Sc2GaN3 (space group I4/mmm) by PBEsol -> E_form -1.4 eV per atom
SrSeO3 (strontium selenite) (space group P2_1/m, no. 11) by PBEsol -> E_form -2.0 eV per atom; vs experiment: SrSeO3 (phase not stated): formation enthalpy = -250.4 kcal/mol (298 K)
AsSbSe2Te, sheet by SevenNet-0+D3(BJ) (machine-learned potential) -> E_form -0.1 eV per atom
Li2 Nb1 O6 Ta1 (space group R3, no. 146) by PBEsol (remark: doubtful: it includes the strain energy of another functional's geometry) -> E_form -2.7 eV per atom
ordered Hg0.5Zn0.5Se (space group R3m, no. 160) by LDA -> E_form -0.4 eV per atom
Co1 Fe1 Ni1 (space group P3m1, no. 156) by r²SCAN (remark: doubtful: it includes the strain energy of another functional's geometry) -> E_form 0.0 eV per atom
cubic perovskite CsHgF3 by PBE -> E_form -2.0 eV per atom
Ta2SnPbS4 (space group P-6m2), 2 + 2 superlattice by PET-MAD-S 1.6 (machine-learned potential) -> E_form -1.0 eV per atom
HfN (hafnium nitride) (space group P6_3/mmc, no. 194) by PBE -> E_form -1.7 eV per atom; vs experiment: HfN (Fm-3m): formation enthalpy = -371 kJ/mol
ordered LaBr1.5Cl1.5 (space group P-3, no. 147), 2/2 superlattice by r²SCAN -> E_form -2.6 eV per atom
AlGaSb2 (space group P-4m2) by PET-OMat-S (machine-learned potential) -> E_form -0.1 eV per atom
S3 Se4 Sn4 Te1 (space group P3m1, no. 156) by r²SCAN+D3(BJ) -> E_form -0.4 eV per atom
Ge1 Pb1 Si1 Sn1 (space group Pmm2, no. 25), 1/1 superlattice by PBE (remark: doubtful: it includes the strain energy of another functional's geometry) -> E_form 0.2 eV per atom
ceria (CeO2) by PBEsol -> E_form -3.5 eV per atom; vs experiment: formation enthalpy = -1091 kJ/mol
Li2 O7 Sr1 Ta2 (space group I4/mmm, no. 139) by LDA (remark: doubtful: it includes the strain energy of another functional's geometry) -> E_form -3.1 eV per atom
Ga3AlSb2As2 (space group Pmm2), 2 + 2 superlattice by PBE (remark: doubtful: it includes the strain energy of another functional's geometry) -> E_form -0.2 eV per atom